Q: What does DFT (r2SCAN) give for the MgHfO3(01-15) surface (R3c, rhombohedral)?
A: The surface energy is 1.90 J m⁻².

Q: What does DFT (r2SCAN) give for the Zr6Cu7Zn16(210) surface (Fm-3m, cubic)?
A: The surface energy is 1.76 J m⁻².

Q: What does DFT (r2SCAN) give for the Os2Sn3(111) surface (P-4c2, tetragonal) (remark: may be polar)?
A: The surface energy is 1.53 J m⁻².

Q: What does DFT (r2SCAN) give for the (111) surface of YFe4Al8 (I4/mmm)?
A: The surface energy is 1.78 J m⁻².

Task: estimate the DFT (r2SCAN) result for the (11-20) surface of hexagonal Mg2Ni (P6222) (no spin).
Answer: surface energy 1.26 J m⁻²

Task: estimate the DFT (r2SCAN) result for the ReNi(001) surface (P4/mmm, tetragonal).
Answer: surface energy 3.16 J m⁻²

Q: What does DFT (r2SCAN) give for the Pt5AgSi(113) surface (P4/mmm, tetragonal)?
A: The surface energy is 1.63 J m⁻².

Q: What does DFT (r2SCAN) give for the Hf3CuSi3(001) surface (C2/m, monoclinic)?
A: The surface energy is 1.95 J m⁻².

Q: What does DFT (r2SCAN) give for the (10-10) surface of Ti3TaIn2N2 (P3m1)?
A: The surface energy is 1.53 J m⁻².

Q: What does DFT (r2SCAN) give for the Hf2Ni3Al5(010) surface (Cmc2_1, orthorhombic) (spin polarization neglected)?
A: The surface energy is 1.89 J m⁻².

Q: What does r2SCAN+rVV10 give for the BaSrSiS4(001) surface (P2_1/m, monoclinic)?
A: The surface energy is 0.54 J m⁻².

Task: estimate the DFT (r2SCAN) result for the α-LiAlH4(011) surface.
Answer: surface energy 0.21 J m⁻²

Q: What does r2SCAN+rVV10 give for the GeSi7(100) surface (P-43m, cubic)?
A: The surface energy is 1.70 J m⁻².

Q: What does r2SCAN+rVV10 give for the (210) surface of RaBrCl (Pnma) (remark: perhaps lowered by a distortion)?
A: The surface energy is 0.34 J m⁻².

Task: estimate the DFT (r2SCAN) result for the SiSe(100) surface (Pnma, orthorhombic).
Answer: surface energy 0.19 J m⁻²

Task: estimate the DFT (r2SCAN) result for the (001) surface of Cu2ZnSnSe2S2 (Fmm2).
Answer: surface energy 0.37 J m⁻²